| crystal | case | theory | remark | result |
|---|---|---|---|---|
| OH/NH-terminated β-Si3N4(0001) (6.0 OH/nm², 6.0 NH/nm²) | etch step (*N)2(*NH)SiF + HF(g) → (*N)(*NH)SiF2 + *NH (HF breaking the Si-N back bond (to *N)), supercell cross-section 1.50 nm² | transition-state theory on RPBE//r2SCAN+rVV10 | r2SCAN+rVV10 missed its lab check on barriers; a higher saddle may lie on the way; the saddle may be that of another motion; the surface is metastable, as it has a lower form | log10 of the rate constant in s⁻¹ for passage from the adsorbed state through the TS at 25 °C -13.1; log10 of the rate constant in s⁻¹ for passage from the adsorbed state through the TS at 250 °C -2.5 |
| 2×1-reconstructed Si(001) surface with its top layer of Ge, otherwise clean | reaction SbH* → Sb* + H* (decomposition of an adsorbed fragment; the group's H moves to a surface Ge atom that is two bonds from its site) bridging the two atoms of one dimer (Ge and Ge), slab area 2.36 nm² per cell | transition-state theory on r2SCAN+rVV10 | this method missed its lab check on barriers; a spin crossing wasn't calculated; the path was followed in a higher electronic state | log_10 of the elementary rate constant k in s⁻¹ for passage over the barrier at T = 400 °C 7.7; log_10 of the elementary rate constant k in s⁻¹ for passage over the barrier at T = 600 °C 8.9; log_10 of the elementary rate constant k in s⁻¹ for passage over the barrier at T = 800 °C 9.6; log_10 of the elementary rate constant k in s⁻¹ for passage over the barrier at T = 1000 °C 10.2 |
| α-cristobalite SiO2(101) with 4.9 single silanols per nm² | reaction O-H* + VO(OiPr)3 → O-V(OH)(OiPr)3* (addition across a double bond), 1.63 nm² cell | transition-state theory on HSE06-D3(BJ)//r2SCAN+rVV10 | not checked against measurements | common logarithm of the rate constant in s⁻¹ for the adsorbed reactant to cross the barrier at 100 °C -3.3; common logarithm of the rate constant in s⁻¹ for the adsorbed reactant to cross the barrier at 200 °C 0.0; common logarithm of the rate constant in s⁻¹ for the adsorbed reactant to cross the barrier at 300 °C 2.1; common logarithm of the rate constant in s⁻¹ for the adsorbed reactant to cross the barrier at 400 °C 3.7 |
| TiN(111) with a complete O layer at the next N layer's sites and H on 1/3 of the O | reaction O-H* + TiCl4 → O-TiCl3* + HCl (first ligand exchange), periodic surface cell, 0.93 nm² | transition-state theory on rev-vdW-DF2//r2SCAN+rVV10 | r2SCAN+rVV10 missed its lab check on barriers; a structure isn't fully relaxed | common logarithm of the rate constant in s⁻¹ for the adsorbed reactant to cross the barrier at 400 °C 10.6 |
| hydroxylated α-Al2O3(0001), with 15.3 bridging OH per nm² | reaction O-Ta(NtBu)(NEt2)2* + H2O → O-Ta(NtBu)(NEt2)(OH)* + HNEt2 (co-reactant's ligand exchange; following O-H* + Ta(NtBu)(NEt2)3 → O-Ta(NtBu)(NEt2)2* + HNEt2; the grafted Ta is bonded to one O and two OH of the surface), slab area 1.37 nm² per cell | transition-state theory on HSE06-D3(BJ)//r2SCAN+rVV10 | r2SCAN+rVV10 missed its lab check on barriers; a higher saddle may lie on the way; a lower path may exist | lg(k/s⁻¹) for passage over the barrier from the adsorbed state at 300 °C 0.6; lg(k/s⁻¹) for passage over the barrier from the adsorbed state at 400 °C 2.3 |
| hydroxylated m-HfO2(-111) surface with 2.3 nm⁻² terminal and 2.3 nm⁻² bridging OH | reaction OH* + H2O2 → OOH* + H2O (surface group's replacement), slab area 1.31 nm² per cell | transition-state theory on r2SCAN+rVV10 | not checked against measurements; the barrier may be largely the molecule's release from another site; the products lie above the transition state; the reference surface relaxed to a lower form; the surface rearranged as it relaxed | lg(k/s⁻¹) for passage over the barrier from the adsorbed state at 100 °C 8.7; lg(k/s⁻¹) for passage over the barrier from the adsorbed state at 200 °C 9.6; lg(k/s⁻¹) for passage over the barrier from the adsorbed state at 300 °C 10.1; lg(k/s⁻¹) for passage over the barrier from the adsorbed state at 400 °C 10.5 |
| Ge(100)-(2×1) saturated with coadsorbed OH and H (one of each per dimer, OH in a same-side arrangement along the row) | etch step (*Ge)2(*GeH)Ge(OH) + HCl(g) → (*Ge)(*GeH)GeCl(OH) + *GeH (HCl breaking the Ge-Ge back bond), at the Ge whose 2.45 Å bond ruptures, initially bound to O at 1.80 Å and to Ge at 2.44, 2.45 and 2.52 Å, lateral cell area 1.28 nm² | transition-state theory on HSE06-D3(BJ)//r2SCAN+rVV10 | r2SCAN+rVV10 missed its lab check on barriers; a higher saddle may lie on the way; a lower path may exist; a proton is already shared or passed in the adsorbed state; the saddle covers only a later part of the step | log10 of the rate constant in s⁻¹ for passage from the adsorbed state through the TS at 25 °C -23.3; log10 of the rate constant in s⁻¹ for passage from the adsorbed state through the TS at 250 °C -7.3; log10 of the rate constant in s⁻¹ for passage from the adsorbed state through the TS at 600 °C 1.2 |
| amorphous Si2N2O with 1.7 NH2, 3.4 OH and 3.4 NH per nm² | etch step (*NH)2(*O)Si(OH) + HF(g) → (*NH)2(*O)SiF + H2O(g) (HF replacing OH), at the Si that starts bonded to O at 1.62, O at 1.66, N at 1.70 and N at 1.73 Å, whose 1.62 Å bond breaks, 1.18 nm² cell | transition-state theory on r2SCAN+rVV10 | this method missed its lab check on barriers; its edge-sharing tetrahedra may be unusually reactive; one patch of a glass that a learned potential made; one site of one small amorphous model; the surface is metastable, as it has a lower form | log10 of the rate constant in s⁻¹ for passage from the adsorbed state through the TS at 25 °C -12.6; log10 of the rate constant in s⁻¹ for passage from the adsorbed state through the TS at 250 °C -1.9; log10 of the rate constant in s⁻¹ for passage from the adsorbed state through the TS at 600 °C 3.8 |
| hydroxylated β-Ga2O3(010), with 5.8 terminal OH and 5.8 bridging OH per nm² | reaction O-InMe(dmp)* + H2O → O-In(OH)(dmp)* + CH4 (co-reactant's ligand exchange; following O-H* + InMe2(dmp) → O-InMe(dmp)* + CH4; the grafted In is bonded to two OH of the surface; dmp = 3-dimethylaminopropyl), 1.37 nm² cell | transition-state theory on rev-vdW-DF2//r2SCAN+rVV10 | r2SCAN+rVV10 missed its lab check on barriers; a higher saddle may lie on the way; the barrier may be largely the molecule's release from another site | common logarithm of the rate constant in s⁻¹ for the adsorbed reactant to cross the barrier at 300 °C 1.4; common logarithm of the rate constant in s⁻¹ for the adsorbed reactant to cross the barrier at 400 °C 3.0 |
| hydroxylated anatase TiO2(001), with 4.7 terminal OH per nm² | reaction O-H* + TiCp2Me2 → O-Ti(C5H5)2Me* + CH4 (first ligand exchange), 1.28 nm² cell | transition-state theory on r2SCAN+rVV10 | this method missed its lab check on barriers | common logarithm of the rate constant in s⁻¹ for the adsorbed reactant to cross the barrier at 100 °C 10.5; common logarithm of the rate constant in s⁻¹ for the adsorbed reactant to cross the barrier at 200 °C 10.9; common logarithm of the rate constant in s⁻¹ for the adsorbed reactant to cross the barrier at 300 °C 11.2; common logarithm of the rate constant in s⁻¹ for the adsorbed reactant to cross the barrier at 400 °C 11.3 |
| clean Al-adatom AlN(000-1)-(2×2) surface | reaction B(C2H5)3(g) → B(C2H5)2* + C2H5* (dissociative adsorption; B(C2H5)2 goes to the N rest atom and C2H5 to the Al adatom) at an adatom and the nearest rest atom (bare Al and bare N), periodic surface cell, 1.00 nm² | transition-state theory on ωB97M-V//r2SCAN+rVV10 | r2SCAN+rVV10 missed its lab check on barriers | common logarithm of the rate constant in s⁻¹ for the adsorbed reactant to cross the barrier at 1100 °C 11.5; common logarithm of the rate constant in s⁻¹ for the adsorbed reactant to cross the barrier at 1350 °C 11.8; common logarithm of the rate constant in s⁻¹ for the adsorbed reactant to cross the barrier at 1600 °C 12.0 |
| (10-10) surface of ruthenium carrying 6.5 Cl per nm² on the terrace | etch step *RuO2Cl + *Cl → RuO2Cl2(g) (the Ru is an adatom, and takes Cl from the terrace), 0.92 nm^2 surface supercell | transition-state theory on rev-vdW-DF2//r2SCAN+rVV10 | not checked against measurements; a higher saddle may lie on the way; its electronic state is in doubt; r2SCAN+rVV10's magnetism here may be an artefact; the products lie above the transition state; the saddle may be that of another motion | log10 of the rate coefficient for barrier crossing in s⁻¹ at 25 °C -0.3; log10 of the rate coefficient for barrier crossing in s⁻¹ at 250 °C 5.3; log10 of the rate coefficient for barrier crossing in s⁻¹ at 600 °C 8.2 |
| bare Cu(111) | reaction WCl4* → WCl3* + Cl* (further dissociation; following WCl5 → WCl4* + Cl*; the grafted W is bonded to seven Cu of the surface), 0.88 nm² cell | transition-state theory on r2SCAN+rVV10 | not checked against measurements | log10 of the rate coefficient for crossing the barrier, in s⁻¹, at 100 °C 8.6; log10 of the rate coefficient for crossing the barrier, in s⁻¹, at 200 °C 9.6; log10 of the rate coefficient for crossing the barrier, in s⁻¹, at 300 °C 10.3; log10 of the rate coefficient for crossing the barrier, in s⁻¹, at 400 °C 10.7 |
| clean Si(001)-(2×1) surface | reaction AlCl3(g) → AlCl2* + Cl* (dissociative adsorption; the two halves go to the two atoms of one dimer) at whichever two nearby dimer atoms give the lowest path (bare Si and bare Si), slab area 2.36 nm² per cell | transition-state theory on r2SCAN+rVV10 | this method missed its lab check on barriers; the saddle may be that of another motion | lg(k/s⁻¹) for passage over the barrier from the adsorbed state at 400 °C 10.6; lg(k/s⁻¹) for passage over the barrier from the adsorbed state at 600 °C 11.0; lg(k/s⁻¹) for passage over the barrier from the adsorbed state at 800 °C 11.2; lg(k/s⁻¹) for passage over the barrier from the adsorbed state at 1000 °C 11.4 |
| GaN(10-10) surface with one NH2 bonded to each topmost Ga atom and one H to each topmost N atom | reaction N-H* + AlMe3 → N-AlMe2* + CH4 (first ligand exchange), slab area 0.99 nm² per cell | transition-state theory on RPBE//r2SCAN+rVV10 | r2SCAN+rVV10 missed its lab check on barriers | lg(k/s⁻¹) for passage over the barrier from the adsorbed state at 100 °C -0.2; lg(k/s⁻¹) for passage over the barrier from the adsorbed state at 200 °C 2.5; lg(k/s⁻¹) for passage over the barrier from the adsorbed state at 300 °C 4.3; lg(k/s⁻¹) for passage over the barrier from the adsorbed state at 400 °C 5.5 |
| clean Re(0001) | reaction WCl5 → WCl4* + Cl* (dissociative adsorption), periodic surface cell, 1.05 nm² | transition-state theory on RPBE//r2SCAN+rVV10 | r2SCAN+rVV10 missed its lab check on barriers; a barrierless path may exist; a lower path may exist | common logarithm of the rate constant in s⁻¹ for the adsorbed reactant to cross the barrier at 100 °C 11.6; common logarithm of the rate constant in s⁻¹ for the adsorbed reactant to cross the barrier at 200 °C 11.7; common logarithm of the rate constant in s⁻¹ for the adsorbed reactant to cross the barrier at 300 °C 11.8; common logarithm of the rate constant in s⁻¹ for the adsorbed reactant to cross the barrier at 400 °C 11.9 |
| clean Nb(110) | reaction Ti(NMe2)4 → Ti(NMe2)3* + NMe2* (dissociative adsorption), periodic surface cell, 1.23 nm² | transition-state theory on r2SCAN+rVV10 | this method missed its lab check on barriers; its electronic state is in doubt | common logarithm of the rate constant in s⁻¹ for the adsorbed reactant to cross the barrier at 100 °C 6.5; common logarithm of the rate constant in s⁻¹ for the adsorbed reactant to cross the barrier at 200 °C 7.8; common logarithm of the rate constant in s⁻¹ for the adsorbed reactant to cross the barrier at 300 °C 8.6; common logarithm of the rate constant in s⁻¹ for the adsorbed reactant to cross the barrier at 400 °C 9.2 |
| otherwise unpassivated AlAs(110) surface | reaction C2H5* + H* → C2H6(g) (recombinative desorption) at two bonded surface atoms (Al-C2H5 and As-H), periodic surface cell, 1.36 nm² | transition-state theory on rev-vdW-DF2//r2SCAN+rVV10 | r2SCAN+rVV10 missed its lab check on barriers; a higher saddle may lie on the way | log10 of the rate coefficient for crossing the barrier, in s⁻¹, at 400 °C 4.2; log10 of the rate coefficient for crossing the barrier, in s⁻¹, at 550 °C 5.8; log10 of the rate coefficient for crossing the barrier, in s⁻¹, at 700 °C 6.9 |
| LiF(100) | ligand transfer F* + SiCl(CH3)3 → Cl* + SiF(CH3)3, which hands Cl to a top Li atom (originally bonded to 5 F), 1.18 nm^2 surface supercell | transition-state theory on ωB97M-V//r2SCAN+rVV10 | r2SCAN+rVV10 missed its lab check on barriers; the products lie above the transition state | lg(k/s⁻¹) at 150 °C, reactant already adsorbed -3.4; lg(k/s⁻¹) at 250 °C, reactant already adsorbed -0.3; lg(k/s⁻¹) at 350 °C, reactant already adsorbed 1.8 |
| otherwise unpassivated InSb(110) surface | reaction Cl* + H* → HCl(g) (recombinative desorption) at two bonded surface atoms (In-Cl and Sb-H), periodic surface cell, 1.80 nm² | transition-state theory on ωB97M-V//r2SCAN+rVV10 | r2SCAN+rVV10 missed its lab check on barriers | log10 of the rate coefficient for crossing the barrier, in s⁻¹, at 300 °C 0.6; log10 of the rate coefficient for crossing the barrier, in s⁻¹, at 400 °C 2.4; log10 of the rate coefficient for crossing the barrier, in s⁻¹, at 500 °C 3.8 |
| amorphous Ta2O5 with 4.7×10¹⁴ OH/cm² | reaction O-H* + O-HfCl3* → (O)2HfCl2* + HCl (later ligand exchange; following O-H* + HfCl4 → O-HfCl3* + HCl; the grafted Hf is bonded to two O and one OH of the surface), periodic surface cell, 1.27 nm² | transition-state theory on r2SCAN+rVV10 | this method missed its lab check on barriers; may be largely strain; one patch of a glass that a learned potential made; the products lie above the transition state | log10 of the rate coefficient for crossing the barrier, in s⁻¹, at 100 °C 1.3; log10 of the rate coefficient for crossing the barrier, in s⁻¹, at 200 °C 3.8; log10 of the rate coefficient for crossing the barrier, in s⁻¹, at 300 °C 5.4; log10 of the rate coefficient for crossing the barrier, in s⁻¹, at 400 °C 6.6 |
| clean Si(001)-2×1, strained by +3.0% in its plane | reaction S (adatom) + Si (top layer) → S (top layer) + Si (adatom) (an adatom's exchange into the top layer), 2.51 nm² cell | transition-state theory on RPBE//r2SCAN+rVV10 | not checked against measurements; a bare dimer is flat rather than buckled in some state; a lower path may exist; a structure isn't fully relaxed; on this stretched face a flat dimer may be lower; this method's largest rise lies between other states | log k (base 10, s⁻¹) relative to an intermediate as the starting state, T = 400 °C -2.3; log k (base 10, s⁻¹) relative to an intermediate as the starting state, T = 600 °C 1.3; log k (base 10, s⁻¹) relative to an intermediate as the starting state, T = 800 °C 3.5; log k (base 10, s⁻¹) relative to an intermediate as the starting state, T = 1000 °C 5.1 |
| CuCl(110) | ligand transfer Cl* + Ga(CH3)3 → CH3* + GaCl(CH3)2, which hands CH3 to a top Cu atom (originally bonded to 3 Cl), 1.60 nm² cell | transition-state theory on rev-vdW-DF2//r2SCAN+rVV10 | r2SCAN+rVV10 missed its lab check on barriers; a higher saddle may lie on the way; a lower path may exist; other bonds change too; the products lie above the transition state; the whole slab distorted, so it may not be the real surface | lg(k/s⁻¹) at 150 °C, reactant already adsorbed 2.7; lg(k/s⁻¹) at 250 °C, reactant already adsorbed 4.4; lg(k/s⁻¹) at 350 °C, reactant already adsorbed 5.6 |
| hydroxylated rutile SnO2 (110) surface with terminal and bridging OH densities of 4.7 and 4.7 nm⁻² respectively | reaction O-H* + SnH4 → O-SnH3* + H2 (first ligand exchange), periodic surface cell, 1.29 nm² | transition-state theory on ωB97M-V//r2SCAN+rVV10 | r2SCAN+rVV10 missed its lab check on barriers; sensitive to the slab's thickness | common logarithm of the rate constant in s⁻¹ for the adsorbed reactant to cross the barrier at 300 °C 1.8; common logarithm of the rate constant in s⁻¹ for the adsorbed reactant to cross the barrier at 400 °C 3.3 |
| InN(0001) with H background coverage around the reaction site | reaction OH* + H* → O* + H2(g) (elimination from an adsorbed fragment; the group's H leaves with the other site's H) at two neighbouring top atoms (In-OH and In-H), 75% H coverage of the top-layer atoms, lateral cell area 1.30 nm² | transition-state theory on HSE06-D3(BJ)//r2SCAN+rVV10 | not checked against measurements; the surface rearranged as it relaxed | log10 of the rate coefficient for crossing the barrier, in s⁻¹, at 400 °C 2.2; log10 of the rate coefficient for crossing the barrier, in s⁻¹, at 550 °C 4.1; log10 of the rate coefficient for crossing the barrier, in s⁻¹, at 700 °C 5.4 |
| bare Pt(111) | reaction N2H4 → NHNH2* + H* (dissociative adsorption), 1.07 nm² cell | transition-state theory on r2SCAN+rVV10 | this method missed its lab check on barriers; its electronic state is in doubt | common logarithm of the rate constant in s⁻¹ for the adsorbed reactant to cross the barrier at 100 °C 2.8; common logarithm of the rate constant in s⁻¹ for the adsorbed reactant to cross the barrier at 200 °C 4.7; common logarithm of the rate constant in s⁻¹ for the adsorbed reactant to cross the barrier at 300 °C 5.9; common logarithm of the rate constant in s⁻¹ for the adsorbed reactant to cross the barrier at 400 °C 6.8 |
| hexagonal La2O3(0001) hydroxylated to 10.0 OH/nm² | reaction O-ZrCl3* + H2O → O-ZrCl2(OH)* + HCl (co-reactant's ligand exchange; following O-H* + ZrCl4 → O-ZrCl3* + HCl; the grafted Zr is bonded to one O and two OH of the surface), periodic surface cell, 1.20 nm² | transition-state theory on ωB97M-V//r2SCAN+rVV10 | r2SCAN+rVV10 missed its lab check on barriers; the barrier may be largely the molecule's release from another site; the products lie above the transition state | common logarithm of the rate constant in s⁻¹ for the adsorbed reactant to cross the barrier at 400 °C 7.1 |
| otherwise clean GaAs(110) under +1.5% in-plane strain | reaction CH3* + H* → CH4(g) (recombinative desorption) at two bonded surface atoms (Ga-CH3 and As-H), periodic surface cell, 1.39 nm² | transition-state theory on RPBE//r2SCAN+rVV10 | r2SCAN+rVV10 missed its lab check on barriers; a higher saddle may lie on the way | log10 of the rate coefficient for crossing the barrier, in s⁻¹, at 400 °C 2.2; log10 of the rate coefficient for crossing the barrier, in s⁻¹, at 550 °C 4.2; log10 of the rate coefficient for crossing the barrier, in s⁻¹, at 700 °C 5.6 |
| clean Rh(111) | reaction NH2* → NH* + H* (ligand's decomposition on a metal; following NH3 → NH2* + H), periodic surface cell, 0.99 nm² | transition-state theory on r2SCAN+rVV10 | not checked against measurements; r2SCAN+rVV10's magnetism here may be an artefact | log10 of the rate coefficient for crossing the barrier, in s⁻¹, at 100 °C 2.2; log10 of the rate coefficient for crossing the barrier, in s⁻¹, at 200 °C 4.5; log10 of the rate coefficient for crossing the barrier, in s⁻¹, at 300 °C 6.0; log10 of the rate coefficient for crossing the barrier, in s⁻¹, at 400 °C 7.1 |